First-principles data

Ga2SiO5 in Cmcm
functional: GW (G0W0@r2SCAN)
theoretical widest DOS gap near the Fermi level EF: 5.667 eV
theoretical HOMO-LUMO energy gap ΔEHL: 5.667 eV

chalcopyrite copper indium ditelluride
functional: HSE06
theoretical widest DOS gap near the Fermi level EF: 1.038 eV
theoretical HOMO-LUMO energy gap ΔEHL: 1.038 eV
experimental value: band gap = 0.95 eV (chalcopyrite, 298 K)

MgHgTe2 in I-42d, Ag substituting for Mg, 25% Ag
functional: HSE06
theoretical widest DOS gap near the Fermi level EF: 1.168 eV
theoretical HOMO-LUMO energy gap ΔEHL: 0.000 eV

WZ gallium monoarsenide, Te-on-Ga substitution, 1 out of 18
functional: HSEsol
remark: doubtful
theoretical widest DOS gap near the Fermi level EF: 0.385 eV
experimental value: undoped GaAs (phase not stated): band gap = 1.42 eV (crystalline material)